DFT results

1. intermetallic PdNiSn6 (P-1): DFT (PBEsol) E_form -0.2 eV atom⁻¹